Computed values

With DFT-LDA, we obtain for Mg2AlGa3Te8 (C2, monoclinic) (remark: doubtful: it includes the strain energy of another functional's geometry) an excess enthalpy over a mechanical mixture of I-4 MgGa2Te4 and I-4 MgAl2Te4 of 2.442 meV/atom.